First-principles data

Q: What does a study of an altermagnet's splitting in HSE06 (with r2SCAN+U+rVV10's k-mesh correction) give for Mn2CrBr6 (Pnnm, orthorhombic)?
A: The average altermagnetic spin splitting (HSE06) is 0.079 eV.

Task: estimate the a test of r2SCAN+U+rVV10's magnetic order (no splitting calculated) result for CrV2F6 (P2_1/c, monoclinic).
Answer: average altermagnetic spin splitting (HSE06) 0.000 eV